{"compound": "amorphous InGaZnO4", "system": "In atom (bonded to 6 O; 3.74 Å from the defect) at interstitial H (charge -1; as H on metal; nearest metals Zn at 1.8 Å, In at 1.8 Å, In at 2.6 Å, In at 3.2 Å and Ga at 3.3 Å)", "method": "HSE06 on r²SCAN geometries", "remark": "such values missed their lab check, which had only other elements; a learned potential made the glass; usually not the lowest form at this charge; includes a lasting rearrangement of the glass", "¹¹⁵In NMR quadrupolar coupling parameter C_Q [MHz]": -230}